Simulation summary

formula  symmetry  functional  remark  B/G  longitudinal sound velocity v_L [km/s]  transverse acoustic velocity [km/s]  Debye-averaged speed of sound [km/s]  θ_D [K]  minimum lattice thermal conductivity κ_min [W/mK]
monoclinic Sc₂Mo  #12  r2SCAN meta-GGA  metallic, and in good metals electrons carry most of the heat  1.88  5.33  2.97  3.31  356  0.82
rhombohedral La₄Ga₃  #148  r2SCAN meta-GGA  metallic, and in good metals electrons carry most of the heat  3.69  2.97  1.33  1.50  147  0.34
monoclinic SrMg₁₁Zn  #12  r2SCAN meta-GGA  metallic, and in good metals electrons carry most of the heat  1.47  5.63  3.36  3.72  385  0.83
tetragonal HfZr₂Ru₅Si₂  #127  r2SCAN meta-GGA  metallic, and in good metals electrons carry most of the heat  1.84  6.21  3.48  3.88  461  1.2
tetragonal PdCu₂Al₃  #123  r2SCAN meta-GGA  metallic, and in good metals electrons carry most of the heat  2.86  5.73  2.80  3.14  394  1.1
Mg4Rh2Bi5  P2/m  r2SCAN meta-GGA  metallic, and in good metals electrons carry most of the heat  4.76  2.68  1.08  1.23  126  0.32
Y7Zn  P4/mmm  r2SCAN meta-GGA  metallic, and in good metals electrons carry most of the heat  1.54  4.14  2.45  2.71  258  0.51
SrCaSiO4  P21/m  r2SCAN meta-GGA  -  2.29  5.64  2.97  3.32  410  1.1